Simulation summary

NiGaF6 [R-3], Zn substituting for Ga, 1 in 4 | LDA | near-Fermi-level density of states (DOS, window half-width ≈ 0.4 eV): 0.312 states/eV per atom | DOS spin polarization near E_F: 61.14 % | cell spin magnetic moment: 3 Bohr magnetons | maximum spin magnetic moment on a single atom: 0.736 Bohr magnetons
MnGa₂O₄ (110) [C2/m], 5.7 Å thick layer | r2SCAN+rVV10 (remark: not the ground state) | electron affinity: 3.85 eV
AuCu₄Sn₃ [Pmm2], zinc replacing gold (Zn_Au), on 1 of 4 sublattice sites | vdW-DF-cx (remark: doubtful: it includes the strain energy of another functional's geometry) | substitution energy: -0.03 eV
RuNi3Pt2 [Amm2] | SevenNet-0 (machine-learned potential) | heat of formation: 0.05 eV atom⁻¹
CdSn₄Se₅ (100) [I4/mmm], 8.4 Å thick layer | PBEsol | electron affinity: 4.09 eV
La2Ag2SiSn [P3m1] | PET-OMAD-S (machine-learned potential) (remark: without LO-TO splitting) | ω_max(Γ): 225 cm-1
Ruddlesden-Popper Ba2SnO4 [I4/mmm] | HSE06 | calculated largest energy gap near the Fermi level: 4.447 eV | calculated gap between the highest occupied and lowest unoccupied levels: 4.447 eV
LaRhSb2 [P4/nmm] | r2SCAN | near-Fermi-level density of states (DOS, window half-width ≈ 0.2 eV): 0.734 states/eV per atom
Ti₂WMoTe₈ [P-6m2], neutral molybdenum-site vacancy (V_Mo), 48-atom supercell, referenced to the pure elements | r2SCAN (remark: doubtful: it includes the strain energy of another functional's geometry) | energy of formation: 3.29 eV
CsRbTc₂F₁₂ [R-3m] | PBEsol | cell volume per atom: 17.2 A^3/atom
MgZr₃C₂ [P6₃/mmc], boron replacing carbon (B_C), on 1 of 12 sublattice sites | r2SCAN+D3(BJ) | substitution energy: 1.20 eV
ScW₅ [C2/m] | HSE06 | near-Fermi-level density of states (DOS, window half-width ≈ 0.4 eV): 0.557 states/eV per atom